bare Ir(111), Cl atom (bonded to 3 Ir of the surface) of adsorbed atomic Cl, coverage 0.98 per nm² / RPBE ΔSCF on r2SCAN+rVV10 geometries / Cl 2p3/2 XPS peak position on a Fermi-referenced binding-energy scale calibrated with one measured line 198.92 eV
clean monoclinic HfO₂(1̄11) slab, Cl atom (bonded to Hf) of intact adsorbed HfCl4, coverage 0.76 × 10¹⁴ cm⁻² / r2SCAN ΔSCF on r2SCAN+rVV10 geometries (remark: its lab check passed, but had no case like this; partly dissociated, with a bond stretched by over 18%) / Cl 2p3/2 binding energy (referenced to the vacuum level of the adsorbate-free surface, calibrated to one measured line) 203.80 eV
hydroxylated m-ZrO₂(1̄11) at a bridging OH coverage of 4.5 nm⁻², Cl atom (bonded to Si, and to Zr of the surface) of intact adsorbed SiMe3Cl, coverage 0.75 × 10¹⁴ cm⁻² / PBEsol ΔSCF on r2SCAN+rVV10 geometries (remark: its lab check passed, but had no case like this; at best metastable, as a reacted form is lower) / Cl 2p3/2 binding energy (referenced to the vacuum level of the adsorbate-free surface, calibrated to one measured line) 204.73 eV
Al₂O₃ (amorphous, bare surface), Cl atom (bonded to Al of the surface; one of 2 alike) of reacted SiCl4 (split into Cl2Si (on O) and 2 × Cl (on Al)), coverage 0.90 × 10¹⁴ cm⁻² / r2SCAN ΔSCF on r2SCAN+rVV10 geometries (remark: its lab check passed, but had no case like this; one small patch, and a learned potential made the glass; other products may be lower) / Cl 2p3/2 binding energy (referenced to the vacuum level of the adsorbate-free surface, calibrated to one measured line) 204.45 eV
OH-terminated amorphous SiO₂ (4.1 OH nm⁻²), Cl atom (bonded to Nb; Cl-Nb 2.33 Å; one of 4 alike) of intact adsorbed NbCl5, coverage 0.69 × 10¹⁴ cm⁻² / r2SCAN ΔSCF on r2SCAN+rVV10 geometries (remark: its lab check passed, but had no case like this; one small patch, and a learned potential made the glass; the surface is metastable, as it has a lower form) / Cl 2p3/2 binding energy (referenced to the vacuum level of the adsorbate-free surface, calibrated to one measured line) 204.48 eV
Si(100)-(2×1) with every dimer capped by one NH₂ and one H, the NH₂ groups aligned on one side of the row, Cl atom (in Cl2MoO; bonded to Mo; one of 2 alike) of reacted MoO2Cl2 (split into Cl2MoO (on N) and O (on Si)), coverage 0.85 × 10¹⁴ cm⁻² / PBEsol ΔSCF on r2SCAN+rVV10 geometries (remark: its lab check passed, but had no case like this; other products may be lower) / Cl 2p3/2 binding energy (referenced to the vacuum level of the adsorbate-free surface, calibrated to one measured line) 201.89 eV
pristine ruthenium (0001) substrate, Cl atom (in CH3Cl2Si; bonded to Si, and to Ru of the surface; one of 2 alike) of reacted SiMeCl3 (split into CH3Cl2Si (on Ru) and Cl (on Ru)), coverage 0.99 × 10¹⁴ cm⁻² / r2SCAN ΔSCF on r2SCAN+rVV10 geometries (remark: its lab check passed, but had no case like this; other products may be lower) / Cl 2p3/2 XPS peak position on a Fermi-referenced binding-energy scale calibrated with one measured line 199.13 eV
AlN(0001), with three F for every four top Al atoms, Cl atom (bonded to Al of the surface; accepting an H bond from F) of reacted HCl (split into Cl (on Al) and H (on F)), coverage 1.00 per nm² / HSE06 ΔSCF on r2SCAN+rVV10 geometries (remark: its lab check passed, but had no case like this; the slab has an unscreened polarization field; the slab's own field lowers the top's lines by roughly 0.55 eV against the substrate's; other products may be lower) / Cl 2p3/2 binding energy (referenced to the vacuum level of the adsorbate-free surface, calibrated to one measured line) 205.68 eV
clean RuAl(110) surface, Cl atom (bonded to Nb, and to Ru of the surface; one of 4 alike) of intact adsorbed NbCl5, coverage 1.00 × 10¹⁴ cm⁻² / r2SCAN ΔSCF on r2SCAN+rVV10 geometries (remark: its lab check passed, but had no case like this; at best metastable, as a reacted form is lower) / Cl 2p3/2 XPS peak position on a Fermi-referenced binding-energy scale calibrated with one measured line 198.54 eV
pristine copper (111) substrate, Cl atom (in ClZn; bonded to Zn) of reacted ZnCl2 (split into ClZn (on Cu) and Cl (on Cu)), coverage 1.14 × 10¹⁴ cm⁻² / RPBE ΔSCF on r2SCAN+rVV10 geometries (remark: its lab check passed, but had no case like this; other products may be lower; a charge-transfer final state, so the main line may lie higher) / Cl 2p3/2 XPS peak position on a Fermi-referenced binding-energy scale calibrated with one measured line 197.80 eV
bare (001) surface of C54-TiSi₂, Cl atom (bonded to Ti of the surface) of reacted TiCl4 (split into Cl3Ti (on Si and Ti) and Cl (on Ti)), coverage 0.64 × 10¹⁴ cm⁻² / PBEsol ΔSCF on r2SCAN+rVV10 geometries (remark: its lab check passed, but had no case like this; the thin slab distorts; the surface is metastable, as it has a lower form; other products may be lower) / Cl 2p3/2 XPS peak position on a Fermi-referenced binding-energy scale calibrated with one measured line 198.13 eV
Mo(110), with half a layer of O in threefold hollows (2×1), Cl atom (in Cl4Ta; bonded to Ta, and to Mo of the surface) of reacted TaCl5 (split into Cl4Ta (on Mo and O) and Cl (on Mo)), coverage 0.89 per nm² / r2SCAN ΔSCF on r2SCAN+rVV10 geometries (remark: its lab check passed, but had no case like this; other products may be lower) / Cl 2p3/2 XPS peak position on a Fermi-referenced binding-energy scale calibrated with one measured line 198.94 eV
hydroxylated (111) surface of MgO with a bridging OH coverage of 13.1 nm⁻², Cl atom (in ClMoO2; bonded to Mo; accepting an H bond from O) of the adsorbed product of the step O-H* + MoO2Cl2 → O-MoO2Cl* + HCl, coverage 1.09 × 10¹⁴ cm⁻² / HSE06 ΔSCF on r2SCAN+rVV10 geometries (remark: its lab check passed, but had no case like this; the product may have lower forms) / Cl 2p3/2 binding energy (referenced to the vacuum level of the adsorbate-free surface, calibrated to one measured line) 201.39 eV
clean NiSi(010) (Pnma setting, b the shortest axis), Cl atom (in Cl3MoO; bonded to Mo) of reacted MoOCl4 (split into Cl3MoO (on Ni and Si) and Cl (on Si)), coverage 0.89 × 10¹⁴ cm⁻² / RPBE ΔSCF on r2SCAN+rVV10 geometries (remark: its lab check passed, but had no case like this; the thin slab distorts; the surface is metastable, as it has a lower form; other products may be lower) / Cl 2p3/2 XPS peak position on a Fermi-referenced binding-energy scale calibrated with one measured line 198.05 eV
clean NiAl(110) surface, Cl atom (bonded to B, and to Al of the surface; one of 2 alike) of intact adsorbed BCl3, coverage 1.08 × 10¹⁴ cm⁻² / PBEsol ΔSCF on r2SCAN+rVV10 geometries (remark: its lab check passed, but had no case like this) / Cl 2p3/2 XPS peak position on a Fermi-referenced binding-energy scale calibrated with one measured line 199.10 eV
adsorbate-free (111) surface of CoSi₂ with Si/Co/Si as its top three atomic layers, Cl atom (in Cl2W; bonded to W, and to Si of the surface) of reacted WCl5 (split into Cl2W (on Co and Si), 2 × Cl (on Si) and Cl (on Co and Si)), coverage 0.91 × 10¹⁴ cm⁻² / PBEsol ΔSCF on r2SCAN+rVV10 geometries (remark: its lab check passed, but had no case like this; other products may be lower) / Cl 2p3/2 XPS peak position on a Fermi-referenced binding-energy scale calibrated with one measured line 198.68 eV
gaseous dichlorodioxomolybdenum (MoO2Cl2), Cl atom (bonded to Mo; one of 2 alike), free molecule / r2SCAN ΔSCF on r2SCAN+rVV10 geometries (remark: its lab check passed, but lacked some of these elements) / Cl 2p3/2 ionization potential (IP, relative to vacuum, aligned to one experimental line) 206.54 eV / ΔBE(Cl 2p3/2) vs. Cl bonded to H in HCl(g) -0.85 eV / Cl 2p3/2 XPS shift due to initial-state effects, relative to H-bound Cl in HCl vapor 0.66 eV / final-state contribution to the Cl 2p3/2 core-level shift relative to Cl bonded to H in gas-phase HCl -1.51 eV
Si₀.₅Ge₀.₅(100)-2×1 with 1 ML of H (one on every dimer atom), Cl atom (in ClMoO2; bonded to Mo) of the adsorbed product of the step Si-H* + MoO2Cl2 → Si-MoO2Cl* + HCl, coverage 0.82 × 10¹⁴ cm⁻² / r2SCAN ΔSCF on r2SCAN+rVV10 geometries (remark: its lab check passed, but had no case like this; one random arrangement of the alloy; the product may have lower forms; less sure, as electrons probably drifted into a level that the hole pulls down) / Cl 2p3/2 binding energy (referenced to the vacuum level of the adsorbate-free surface, calibrated to one measured line) 203.78 eV
hydroxyl-terminated wurtzite ZnO(0001) with bridging OH at a surface density of 5.6 nm⁻², Cl atom (bonded to Mo, and to Zn of the surface; Cl-Mo 2.48 Å, Cl-surface Zn 2.42 Å) of intact adsorbed MoO2Cl2, coverage 0.92 × 10¹⁴ cm⁻² / PBEsol ΔSCF on r2SCAN+rVV10 geometries (remark: its lab check passed, but had no case like this; the slab has an unscreened polarization field; partly dissociated, with a bond stretched by over 18%; the slab's own field lowers the top's lines by roughly 0.2 eV against the substrate's; a bond of the surface opens) / Cl 2p3/2 binding energy (referenced to the vacuum level of the adsorbate-free surface, calibrated to one measured line) 202.45 eV
TiN(111) with a mixed O/OH termination (O:OH = 2:1) filling all sites of the next N layer, Cl atom (bonded to Mo, and to Ti of the surface; Cl-Mo 2.37 Å, Cl-surface Ti 2.55 Å) of intact adsorbed MoOCl4, coverage 1.08 × 10¹⁴ cm⁻² / PBEsol ΔSCF on r2SCAN+rVV10 geometries (remark: its lab check passed, but had no case like this; an idealized termination; a bond of the surface opens) / Cl 2p3/2 XPS peak position on a Fermi-referenced binding-energy scale calibrated with one measured line 199.00 eV
OH-terminated amorphous InGaZnO₄ (6.9 OH nm⁻²), Cl atom (bonded to Ta; Cl-Ta 2.29 Å; one of 2 alike) of intact adsorbed TaCl5, coverage 0.86 × 10¹⁴ cm⁻² / HSE06 ΔSCF on r2SCAN+rVV10 geometries (remark: its lab check passed, but had no case like this; one small patch, and a learned potential made the glass; the surface is metastable, as it has a lower form; at best metastable, as a reacted form is lower; a bond of the surface opens) / Cl 2p3/2 binding energy (referenced to the vacuum level of the adsorbate-free surface, calibrated to one measured line) 204.03 eV